First-principles data

Within vdW-DF2, the (100) surface of HfGeO4 (space group Cmmm) (6.5 Å film) (remark: doubtful: it includes the strain energy of another functional's geometry) is found to have a surface energy σ of 0.56 J m⁻². The (001) surface of B1 HfN (4.5 Å film) was studied in r2SCAN meta-GGA, where its E_vac − E_F equals 2.83 eV. In experiments on HfN (Fm-3m), the work function is 3.7 eV.